First-principles data

According to DFT (PBEsol), the band of the Si-O stretch of OH bonded to Si (2 modes per cell) at the reacting site before the step O-H* + (O)2Hf(NEtMe)2* → (O)3Hf(NEtMe)* + HNEtMe (earlier: Hf(NEtMe)4 binds at O-H and loses NEtMe as HNEtMe, then the grafted group loses NEtMe as HNEtMe to another O-H) on amorphous SiO₂ surface with 4.1 OH groups per nm² (cell area 1.5 nm²) (remark: such values missed their lab check in r2SCAN+rVV10; one small patch, and a learned potential made the glass) has an intensity-weighted ⟨ν̃_harm⟩ of 976 cm⁻¹.